Calculated properties

defect complex V_O + 2 F near the heterointerface of an amorphous HfO2 film on amorphous SiO2, 2.7 Å into the amorphous HfO2 from interface 1 / r2SCAN meta-GGA (remark: one site in one model; not checked against measurements) / Eb relative to 2 free F atoms (positive if bound), at fixed charge q = +1 8.28 eV
an S vacancy with added 2 F near the interface of amorphous HfO2 on monolayer MoS2, 1.5 Å into the monolayer MoS2 from interface 1 / r²SCAN+rVV10 (remark: one site in one model; a nearby site is lower; a lower state of another sort isn't counted; a broken-symmetry spin state; not checked against measurements) / Eb relative to 2 free F atoms (positive if bound), at fixed charge q = -1 9.13 eV / binding energy (positive if bound) relative to 2 free F atoms (Fermi level at the CBM of monolayer MoS2) 9.13 eV